DFT results

Compound; Symmetry; System; Functional; Remark; Result
CoNiPtSi₆; P3m1, No. 156; -; SevenNet-0 (machine-learned potential); -; elastic tensor component C44 15.37 GPa
BaHf₂O₆Sr; P4/nbm, No. 125; -; LDA; doubtful: it includes the strain energy of another functional's geometry; energy difference ΔE with respect to the I-42m ordered configuration 0.213 meV atom⁻¹
Fe₃Mn; P2/m, No. 10; +2.25% shear strain between [001] and [010]; MEAM (force field); -; "strain energy 1.868 meV atom⁻¹; shear component of the stress tensor 2.243 GPa"
Mn₄O₅Pt; P2/m, No. 10; -; PBE+U; -; "length of lattice vector a 4.958 angstrom; unit-cell parameter b 5.556 angstrom; cell parameter along the c axis 9.958 angstrom; angle between the a and c axes of the conventional cell 103.7 degrees"